DFT results

According to HSE06 on r2SCAN geometries, a Zn atom (bonded to 4 O; 3.49 Å from the defect) at an O vacancy (charge 0; the missing O was bonded to 1 In, 1 Ga and 1 Zn; nearest metals In at 1.4 Å, Ga at 1.4 Å, Zn at 2.6 Å, Zn at 3.4 Å and Zn at 3.5 Å) in InGaZnO₄ in a low-density amorphous state at 5.24 g/cm³ (remark: such values missed their lab check; a learned potential made the glass) has a quadrupole coupling C_Q of ⁶⁷Zn of -23.3 MHz.